DFT results

1. aluminum nitride, Zr_Al, charge -1, spin 1, about C3v symmetry, nucleus: Zr with 5 N at 2.14 to 2.66 Å, part of the defect and with the most spin: PBEsol on HSE06 geometries (remark: not checked against measurements) quadrupolar coupling constant of ⁹¹Zr -17.5 MHz
2. monoclinic ZrO2 (P21/c), Mg on Zr's site next to Y on Zr's site, charge 0, spin 1/2, about C1 symmetry, nucleus: Zr with 7 O at 2.06 to 2.32 Å, 2.32 Å from the atom with the most spin: PBEsol on HSE06 geometries (remark: the sign means little, as η is near 1) quadrupolar coupling constant of ⁹¹Zr -34.6 MHz
3. tetragonal zirconium silicate (I4_1/amd, #141), (La_Zr + N_O) complex, charge +1, spin 1/2, about C1 symmetry, nucleus: Zr with 8 O at 2.08 to 2.33 Å, 4.25 Å from the atom with the most spin: r2SCAN on HSE06 geometries (remark: a lower, rearranged state exists) quadrupolar coupling constant of ⁹¹Zr -30.9 MHz, spin-up minus spin-down electron count in the atom's Voronoi cell 0.006 electrons
4. ordered Hf0.5Zr0.5O2 (Pc, #7), (Ga_Hf + H_i) complex, polar orthorhombic phase, Hf and Zr in alternate (001) planes, charge +1, spin 1/2, about C1 symmetry, nucleus: Zr with 7 O at 2.04 to 2.28 Å, 2.14 Å from the atom with the most spin: HSE06 (remark: a lower, rearranged state exists; the sign means little, as η is near 1) quadrupolar coupling constant of ⁹¹Zr 14.5 MHz, η 1